Boltzmann equation in r²SCAN predicts that M′-type samarium orthotantalate (temperature: 300) has an average lattice thermal conductivity at 300 K from the Boltzmann transport equation with r2SCAN of 7.58 W/m-K, a smallest principal value of the lattice thermal conductivity tensor at 300 K calculated with the r²SCAN functional of 5.57 W/m-K, a κL,max/κL,min (r2SCAN, 300 K) of 1.7, an average frequency-normalised phonon broadening at 300 K at the r2SCAN level of 1.8 % and a relative coherence contribution to the lattice thermal conductivity at 300 K (BTE, r2SCAN) of 4 %.
r2SCAN meta-GGA gives BePt2Si3 (P-4m2) a mass density of 8.90 g/cc, a cohesive energy of the solid of 5.36 eV/atom and an electronic DOS g(EF) of 0.289 per eV per atom.
an independent-particle absorption spectrum (r²SCAN+rVV10, shifted to HSE06's gap) predicts that SbTeI (P3m1) has a photovoltaic efficiency limit for an absorber thickness of 100 nm of 26.4 %, a Δn(589 nm) of 0.428, a refractive index n (λ = 589 nm) of 4.49 and a calculated offset of the absorption edge above Eg of 0.04 eV.
r2SCAN meta-GGA predicts that cubic double perovskite TaScBa2O6 has a V/N of 14.0 Å3/atom.